{"formula": "RbInAsH", "sg": "P6_3mc", "xc": "MACE-MPA-0+D3(BJ) (machine-learned potential)", "elastic constant C44 [GPa]": 18.71, "Poisson's ratio (Hill average)": 0.262, "longitudinal speed of sound in a polycrystal [km/s]": 3.435, "transverse speed of sound in a polycrystal [km/s]": 1.952, "elastic Debye temperature [K]": 218.0}
{"formula": "Cu3In2Sn3", "sg": "R-3m", "xc": "MACE-MPA-0 (machine-learned potential)", "energy of formation [eV/atom]": 0.22}
{"formula": "SrAgSn", "sg": "P-62m", "xc": "HSE06", "volume [Å³/atom]": 27.2}
{"formula": "Li2Ba2BiSb", "sg": "Imma", "xc": "HSE06", "volume [Å³/atom]": 31.7}
{"formula": "C3Cl3N3", "sg": "C2/c", "case": "at 2 GPa", "xc": "DD-r2SCANH", "computed band gap [eV]": 6.76}
{"formula": "UCo2Ge2", "sg": "P4/mmm", "xc": "PBEsol", "remark": "doubtful", "net moment [μB/atom]": 0.26}
{"formula": "alpha-NaHg", "case": "at 3 GPa", "xc": "r2SCAN", "computed band gap [eV]": 0.00}
{"formula": "Sc4Ag2MgAl", "sg": "R-3m", "case": "+2.25% uniaxial strain along [11-20]", "xc": "r2SCAN", "density of states within about 0.2 eV of the Fermi level [states/eV per atom]": 0.832, "energy relative to the unstrained cell [meV/atom]": 2.857, "uniaxial stress, positive in tension [GPa]": 2.010}
{"formula": "Y8Au", "sg": "P-62m", "xc": "SevenNet-l3i5 (machine-learned potential)", "energy of formation [eV/atom]": -0.19}
{"formula": "Sr2GeO4", "sg": "I4/mmm", "xc": "r2SCAN", "energy of formation [eV/atom]": -2.71}
{"formula": "Ba2RuFeO6", "sg": "Fm-3m", "xc": "PET-OMat-S (machine-learned potential)", "longitudinal speed of sound in a polycrystal [km/s]": 6.144, "transverse speed of sound in a polycrystal [km/s]": 3.466, "elastic Debye temperature [K]": 485.0}
{"formula": "BaTa2Se2S4", "sg": "Cm", "case": "at 0.5 GPa", "xc": "PBEsol", "remark": "doubtful", "mean electron mass [m_e]": 1.10}
{"formula": "BaYAlO4", "sg": "Imma", "xc": "SevenNet-0 (machine-learned potential)", "volume [Å³/atom]": 15.2}
{"formula": "Pd4Cu3Ge", "sg": "I4/mmm", "case": "+1.2% biaxial strain in the (001) plane", "xc": "r2SCAN", "volume [Å³/atom]": 13.6}
{"formula": "Ag2CuSbS4", "sg": "I-42m", "xc": "HSE06", "computed band gap [eV]": 0.72}
{"formula": "NbV4Ir", "sg": "F-43m", "xc": "PBEsol", "bulk modulus [GPa]": 225}
{"formula": "R-Nb2O5", "sg": "C2/m", "xc": "HSE06", "lattice constant a [Å]": 12.84, "lattice constant b [Å]": 3.810, "lattice constant c [Å]": 3.965, "density [g/cm³]": 4.553, "mean distance to the nearest neighbour [Å]": 1.843, "β of the conventional cell [°]": 90.60, "experiment": "Nb2O5 (phase not stated): density 4.46 g/cm³"}
{"formula": "V3Al", "sg": "Cmcm", "xc": "HSE06", "energy of formation [eV/atom]": -0.25}
{"formula": "TiNb2", "sg": "Cmcm", "xc": "HSE06", "density of states within about 0.2 eV of the Fermi level [states/eV per atom]": 1.000}
{"formula": "C6H6IN", "sg": "P21/m", "xc": "rVV10", "remark": "doubtful", "mean electron mass [m_e]": 4.31}
{"formula": "Mg3Sc4Al", "sg": "P4/mmm", "xc": "PBEsol", "elastic constant C33 [GPa]": 66.64, "elastic constant C44 [GPa]": 66.82, "Poisson's ratio (Hill average)": 0.263, "longitudinal speed of sound in a polycrystal [km/s]": 6.099, "transverse speed of sound in a polycrystal [km/s]": 3.456, "elastic Debye temperature [K]": 411.0}
{"formula": "YAlCO", "sg": "P6_3mc", "xc": "SevenNet-l3i5 (machine-learned potential)", "elastic constant C44 [GPa]": 86.57, "Poisson's ratio (Hill average)": 0.257, "longitudinal speed of sound in a polycrystal [km/s]": 7.710, "transverse speed of sound in a polycrystal [km/s]": 4.410, "elastic Debye temperature [K]": 613.3}
{"formula": "Na2CuSbS4", "sg": "Fmm2", "xc": "HSE06", "computed band gap [eV]": 1.78}
{"formula": "Zr3NbTi2Ge4", "sg": "Amm2", "case": "+1.6% biaxial strain in the (100) plane, other dimensions held", "xc": "PBEsol", "reflectance at 589 nm [%]": 50.44, "refractive index at 589 nm": 3.442, "extinction coefficient at 589 nm": 2.837, "refractive index at 193 nm": 1.702, "extinction coefficient at 193 nm": 2.840}